[r2SCAN meta-GGA] Zr2PdPt5 (Pbam, no. 55): Bader volume averaged over Zr sites = 11.6 Å3, Bader volume averaged over Pd sites = 15.8 Å3, Bader volume averaged over Pt sites = 18.1 Å3
[r2SCAN+rVV10] C16H12Cl4CuN2O5 (P-1): energy above the ground-state hull = 263 meV atom⁻¹, cohesive energy (E_coh) = 4.94 eV atom⁻¹, ρ_calc = 1.92 g/cm3
[r2SCAN meta-GGA] BaInTaO5 (C2/c, no. 15): energy above the ground-state hull = 96 meV atom⁻¹, cohesive energy (E_coh) = 6.09 eV atom⁻¹, ρ_calc = 6.80 g/cm3, ΔEf with SOC = -2.760 eV atom⁻¹
[HSE06 hybrid DFT] CsGaH2 (Pnma): computed band gap Eg = 1.9 eV